DFT results

* W/TaN/W trilayer of bcc W(110) and N-terminated rock-salt TaN(111), 7 atomic planes thick, stack listed bottom to top, 6:5:6 surface unit cells, maximum strain 1.3%, twist between close-packed rows of successive crystals 19° then 19°: PBEsol + Landauer transport (remark: the same calculation in r2SCAN missed its lab check on sharp joins of pure metals; an idealized interface; a lower structure may exist) Sharvin-corrected specific resistance 3.52 fΩ m², average reflection probability R 76.2 %, Landauer conductance per unit cross-sectional area 0.2165 ×10¹⁵ S/m²
* polar Pca2₁ ZrO₂ with cation-site fractions of 9.38% Sc and 9.38% V, stress-free, one Zr₂₆Sc₃V₃O₆₄ SQS, monodomain, 1 = long axis, 3 = polarization direction with fluorite as the nonpolar reference: DFT (LDA) (remark: not checked against measurements; functionals disagree widely) piezoelectric coefficient e33 -3.17 C/m2
* ZrRhGa (P6̄2m, no. 189), after r2SCAN structural relaxation: PBEsol + Boltzmann transport with a constant mean free path (remark: the same calculation in r2SCAN missed its lab check; so anisotropic that a polycrystal's value can lie far from the mean) low-field Hall coefficient R0 for H ∥ a at T = 295 K -1.66 ×10⁻¹⁰ m³/C, ordinary Hall resistivity per unit field ρH/B at 295 K for weak B along c (negative for electron-like conduction) 3.56 ×10⁻¹⁰ m³/C, orientation-averaged normal Hall coefficient at 295 K (low field, negative for n-type conduction) 0.084 ×10⁻¹⁰ m³/C
* isolated neutral Ca–Sn atom pair, lowest-energy electronic solution found, head-on encounter, energy as ECM: scalar-relativistic LDA (remark: not checked against measurements) minimum interatomic separation R_min in a collision at 1 eV 2.154 angstrom, minimum interatomic separation R_min in a collision at 3 eV 1.984 angstrom, minimum interatomic separation R_min in a collision at 10 eV 1.701 angstrom, minimum interatomic separation R_min in a collision at 30 eV 1.427 angstrom, minimum interatomic separation R_min in a collision at 100 eV 1.119 angstrom, minimum interatomic separation R_min in a collision at 300 eV 0.841 angstrom
* elementary step CH₂CH₂I* + * → CH₂CHI* + H* on Ir(111): harmonic transition-state theory on r2SCAN+rVV10//rev-vdW-DF2 (remark: the same calculation in rev-vdW-DF2 missed its lab check on barriers) log₁₀ of the forward rate constant kf (s⁻¹) at 200 °C 1.5, log₁₀ of the forward rate constant kf (s⁻¹) at 300 °C 3.6, log₁₀ of the forward rate constant kf (s⁻¹) at 400 °C 5.1, base-10 logarithm of the per-site reverse rate constant in s⁻¹ at 300 °C and unit coverages 2.6
* amorphous InGaZnO₄ quenched at 3 K/ps, In atom (bonded to 5 O; 3.17 Å from the defect) at interstitial H (charge -1; as a hydroxyl; nearest metals Ga at 2.3 Å, Ga at 2.5 Å, In at 2.7 Å, In at 2.9 Å and Ga at 2.9 Å): DFT (r2SCAN) (remark: not checked against measurements; a learned potential made the glass; it may ionize in a larger cell; metals trap two of the electrons, and in HSE06 such forms are almost never as stable as charge +1; includes a lasting rearrangement of the glass; without the cell's charged background, about 0.2 eV higher per unit of positive charge; with the core hole its sign may differ) initial-state In 1s core-level binding energy shift relative to the In average in the defect-free film 0.39 eV, ΔEB(In 1s, initial state) with respect to the same site in the defect-free cell 0.11 eV
* oxygen-deficient Sc-doped rutile TiO₂ (2 Ti-site Sc and 1 O vacancy in 8 f.u.), lowest-energy configuration found, (001) film under -2% biaxial strain, space group Imm2: HSE06 on r2SCAN+rVV10 geometries (remark: not checked against measurements) computed band-gap energy 4.0 eV
* nickel (Fm3̄m, no. 225), point defect Clᵢ, FM, lowest-energy site, Cl coordinated by 6 Ni: RPBE nearest Cl–Ni separation 2.07 angstrom, distance from Cl to the nearest ideal Ni lattice site 1.78 angstrom
* OH-terminated amorphous HfO₂ (6.7 OH nm⁻²), surface Hf atom (bonded to 6 O and H; 3.3 Å below the adsorbate-free surface's top heavy atom) beside intact adsorbed SiHMe3, 0.84 nm⁻² coverage: r2SCAN on r2SCAN+rVV10 geometries (remark: one small patch, and a learned potential made the glass) ground-state partial charge on Hf from Bader analysis 2.60 e, QTAIM charge of Hf in the presence of the core hole, including the hole's charge 2.73 e
* clean NiSi(010) (Pnma setting, b the shortest axis), C atom (bonded to 3 H and Al) of intact adsorbed AlMe2Cl, 0.89 nm⁻² coverage: RPBE ΔSCF on r2SCAN+rVV10 geometries (remark: its lab check passed, but had no case like this; the thin slab distorts; the surface is metastable, as it has a lower form; at best metastable, as a reacted form is lower) binding energy of the C 1s photoemission line (zero at the Fermi level, calibrated using one measured line) 283.64 eV
* Si₂H₆_ad → 2 SiH₃_ad on W(110): optB88-vdW//rev-vdW-DF2 (remark: the same calculation in rev-vdW-DF2 missed its lab check; an adsorbate has partly split; it probably has a faster way to split) Ea from the adsorbed reactant 0.52 eV
* polar orthorhombic (Pca21) HfO2 with Te on 3.12% of the cation sites, stress-free, one quasi-random Hf31TeO64 cell, uniform polarization reversal with oxygen crossing the cation planes, through Pbcm: DFT-PBEsol (remark: the same calculation in r2SCAN+rVV10 missed its lab check; real films switch at far lower fields) forward intrinsic coercive field (maximum-slope estimate from the switching path) 18.7 MV/cm, intrinsic coercive field from max. dE/dP along the path, backward switching 18.0 MV/cm